Calculated properties

formula; symmetry; system; functional; result
K2PbZrSe4; P2/m; -; HSE06; "calculated maximum bandgap in the neighbourhood of the Fermi energy 1.008 eV; calculated energy of the lowest unoccupied state relative to the highest occupied state 1.008 eV"
lithium niobite (LiNbO2); -; Ir incorporated on the Li sublattice, Ir doping level: 5.56%; BLYP; "calculated maximum bandgap in the neighbourhood of the Fermi energy 0.765 eV; calculated energy of the lowest unoccupied state relative to the highest occupied state 0.765 eV"
LiCaN; P42/mmc; neutral N vacancy, 24-atom cell; HSE06; "calculated maximum bandgap in the neighbourhood of the Fermi energy 1.132 eV; calculated energy of the lowest unoccupied state relative to the highest occupied state 0.000 eV; largest single-site spin moment (m_max) 0.037 μ_B"
GaAl6BN8; F-43m; -; HSE06; "calculated maximum bandgap in the neighbourhood of the Fermi energy 4.488 eV; calculated energy of the lowest unoccupied state relative to the highest occupied state 4.488 eV"